With r2SCAN+D3(BJ), we obtain for gallium(II) sulfide (space group R3m) a formation energy of -0.82 eV per atom. As measured, GaS (P63/mmc) has a formation enthalpy of -209.2 kJ/mol (298.15 K). Calculations on MoReSe4 (space group P-6m2) with DFT (LDA) (remark: doubtful: it includes the strain energy of another functional's geometry) yield a formation energy of -0.41 eV per atom. Calculations on W3ReS2Se6 (space group Pm) with PET-OMat-S (machine-learned potential) (remark: doubtful: it includes the strain energy of another functional's geometry) yield a formation energy of -0.48 eV per atom. Calculations on KMgLaMoO6 (space group F-43m) with vdW-DF-cx yield a formation energy of -2.84 eV per atom. Calculations on rutile TaO2 (space group P42/mnm) with DFT-PBE (remark: doubtful: it includes the strain energy of another functional's geometry) yield a formation energy of -2.55 eV per atom. With DFT-PBEsol, we obtain for Hf2SnSiO8 (space group I-4m2) a formation energy of -2.84 eV per atom. Calculations on TaMoIr3Co3 (space group Pm) with MACE-MPA-0 (machine-learned potential) yield a formation energy of -0.30 eV per atom. With DFT (r2SCAN), we obtain for Sc2GaAlO6 (space group Cm) (remark: doubtful: it includes the strain energy of another functional's geometry) a formation energy of -3.19 eV per atom. With vdW-DF-cx, we obtain for 1T-VTe2 (space group P-3m1) (remark: doubtful: it includes the strain energy of another functional's geometry) a formation energy of -0.27 eV per atom. With DFT (r2SCAN), we obtain for Zn3SeTe2 (space group P3m1) a formation energy of -0.63 eV per atom. Calculations on Fe2VO3F3 (space group Pmn2_1) with PBE+U yield a formation energy of -2.36 eV per atom. Calculations on Au2BC2 (space group I4/mmm) with DFT-PBEsol (remark: doubtful: it relaxed to a cell whose proportions differ from the given one's by over 8%) yield a formation energy of 1.25 eV per atom. With DFT (LDA), we obtain for TiPd4Te6Se4 (space group P3m1) (remark: doubtful: it includes the strain energy of another functional's geometry) a formation energy of -0.37 eV per atom. With DFT-PBEsol, we obtain for MnFePd3Ni3 (space group Amm2) a formation energy of -0.09 eV per atom. Calculations on NiCuSn2 (space group P3m1) with DFT-PBEsol yield a formation energy of -0.18 eV per atom. Calculations on In2GaAlAs4 (space group P-42m) with MACE-MPA-0 (machine-learned potential) yield a formation energy of -0.31 eV per atom. With DFT-PBE, we obtain for zeta′-Au5Sn a formation energy of -0.05 eV per atom. In the lab, Au5Sn (R32) shows a formation enthalpy of -34.8 kJ/mol (ζ′, hcp). With DFT-PBEsol, we obtain for BaCdF2Cl2 (space group R-3m) a formation energy of -2.11 eV per atom. With r2SCAN+D3(BJ)-ATM, we obtain for NbW3S6Se2 (space group P3m1) (remark: doubtful: it includes the strain energy of another functional's geometry) a formation energy of -0.95 eV per atom. With PET-OMat-S (machine-learned potential), we obtain for In7AlAs8 (space group P-42m) a formation energy of -0.26 eV per atom. Calculations on Au3Sb (space group Pmm2) with PET-OMat-S (machine-learned potential) yield a formation energy of 0.04 eV per atom. With PBE+D3(BJ), we obtain for Na2Ga2Se3Te (space group P3m1) a formation energy of -0.61 eV per atom. Calculations on TaNbGe4 (space group F222) with PET-MAD-S 1.6 (machine-learned potential) yield a formation energy of -0.26 eV per atom. Calculations on ZrNbMn (space group Imma) with r2SCAN+rVV10 (remark: doubtful: it includes the strain energy of another functional's geometry) yield a formation energy of -0.02 eV per atom. Calculations on H2NbBiO6 (space group R-3) with DFT-PBE yield a formation energy of -1.22 eV per atom. With DFT (LDA), we obtain for Pd2Co2GeSi (space group P-6m2) (remark: not the ground state) a formation energy of -0.24 eV per atom. Calculations on Y3AlIn2N6 (space group P31m) with PET-OMat-S (machine-learned potential) yield a formation energy of -0.96 eV per atom. With DFT (r2SCAN), we obtain for TiSnSi2O8 (space group C2) a formation energy of -2.68 eV per atom. Calculations on CoPt2Ni2Si4 (space group P3m1) with DFT-PBEsol yield a formation energy of -0.38 eV per atom. Calculations on RuPd (space group R-3m) with SevenNet-0 (machine-learned potential) yield a formation energy of 0.22 eV per atom. Calculations on Ag2ClBr (space group P3m1) with SevenNet-l3i5 (machine-learned potential) yield a formation energy of -0.46 eV per atom. With DFT-PBEsol, we obtain for SnNbH4 (space group R-3m) a formation energy of 0.09 eV per atom.